Simulation summary

formula	system	theory	remark	result
amorphous InGaZnO4	hydroxyl's O at interstitial H (charge +1)	HSE06 ΔSCF on r2SCAN geometries	a learned potential made the glass; some sites aren't minima in HSE06; some sites include a lasting rearrangement of the glass	dispersion (1 s.d.) of oxygen 1s core-level shifts among 61 sites 0.42 eV
amorphous In-Ga-Zn-O (In:Ga:Zn = 3:1:1)	hydroxyl's O at interstitial H (charge +1)	r2SCAN ΔSCF	a learned potential made the glass; some sites include a lasting rearrangement of the glass	dispersion (1 s.d.) of oxygen 1s core-level shifts among 16 sites 0.41 eV
amorphous In-Ga-Zn-O (In:Ga:Zn = 2:1:2)	O atom (of those within 4 Å) whose 1s level changes most at an O vacancy holding one H (charge +1)	r2SCAN ΔSCF	not checked against measurements; a learned potential made the glass; some sites include a lasting rearrangement of the glass	dispersion (1 s.d.) of oxygen 1s core-level shifts among 12 sites 0.36 eV
glassy In₂O₃	hydroxyl's O at an O vacancy holding two H (charge +2)	LAK ΔSCF on r2SCAN geometries	a learned potential made the glass	dispersion (1 s.d.) of oxygen 1s core-level shifts among 4 sites 0.43 eV
amorphous In-Ga-Zn-O (In:Ga:Zn = 4:2:3)	hydroxyl's O at interstitial H (charge +1)	HSE06 ΔSCF on r2SCAN geometries	a learned potential made the glass; some sites aren't minima in HSE06; some sites include a lasting rearrangement of the glass	dispersion (1 s.d.) of oxygen 1s core-level shifts among 23 sites 0.36 eV
a-Ga-Zn-O (cation ratio Ga:Zn = 5:1)	hydroxyl's O at interstitial H (charge -1; with two electrons trapped on metals)	HSE06 ΔSCF on r2SCAN geometries	a learned potential made the glass; some sites may ionize in a larger cell; some sites include a lasting rearrangement of the glass; most sites are probably less stable than at charge +1	dispersion (1 s.d.) of oxygen 1s core-level shifts among 8 sites 0.75 eV
amorphous In-Ga-Zn-O (In:Ga:Zn = 10:1:1)	hydroxyl's O at interstitial H (charge +1)	LAK ΔSCF on r2SCAN geometries	a learned potential made the glass; some sites aren't minima in HSE06; some sites include a lasting rearrangement of the glass	dispersion (1 s.d.) of oxygen 1s core-level shifts among 15 sites 0.47 eV
amorphous In-Ga-Zn oxide (In:Ga:Zn = 2:1:3)	O atom (of those within 4 Å) whose 1s level changes most at interstitial H (charge -1)	LAK ΔSCF on r2SCAN geometries	not checked against measurements; a learned potential made the glass; some sites aren't minima in HSE06; some sites include a lasting rearrangement of the glass; most sites probably have a lower form	dispersion (1 s.d.) of oxygen 1s core-level shifts among 8 sites 0.28 eV
amorphous In-Ga-Zn-O (In:Ga:Zn = 3:2:1)	O atom (of those within 4 Å) whose 1s level changes most at an O vacancy (charge +2)	HSE06 ΔSCF on r2SCAN geometries	not checked against measurements; a learned potential made the glass; some sites include a lasting rearrangement of the glass	dispersion (1 s.d.) of oxygen 1s core-level shifts among 8 sites 0.53 eV
a-In-Zn-O (cation ratio In:Zn = 1:5)	hydroxyl's O at interstitial H (charge +1)	HSE06 ΔSCF on r2SCAN geometries	a learned potential made the glass; most sites include a lasting rearrangement of the glass	dispersion (1 s.d.) of oxygen 1s core-level shifts among 8 sites 0.44 eV
amorphous In-Ga-Zn-O (In:Ga:Zn = 2:1:1)	O atom (of those within 4 Å) whose 1s level changes most at interstitial H (charge -1)	LAK ΔSCF on r2SCAN geometries	not checked against measurements; a learned potential made the glass; some sites include a lasting rearrangement of the glass; most sites probably have a lower form	dispersion (1 s.d.) of oxygen 1s core-level shifts among 27 sites 0.41 eV
a-Ga-Zn-O (cation ratio Ga:Zn = 2:1)	hydroxyl's O at interstitial H (charge +1)	LAK ΔSCF on r2SCAN geometries	a learned potential made the glass; some sites include a lasting rearrangement of the glass	dispersion (1 s.d.) of oxygen 1s core-level shifts among 6 sites 0.35 eV